{"formula": "unsupported ultrathin film of rutile-phase TiO2 (P42/mnm) consisting of 6 cation planes parallel to (101)", "case": "no adsorbates", "xc": "r2SCAN on r2SCAN+rVV10 geometries", "remark": "not checked against measurements; these methods wrongly put other TiO2 phases below rutile", "energy with the rutile-structured bulk (P42/mnm) taken as zero [meV per cation]": 322.0}